In₄GaB₂P₇ (Imm2, No. 44), biaxially strained by +1% in the (010) plane
functional: SCAN
theoretical band gap E_g: 0.5 eV

Y₈AsP₃Sb₄ (I4/mmm, No. 139)
functional: PBEsol+SOC
theoretical band gap E_g: 0.0 eV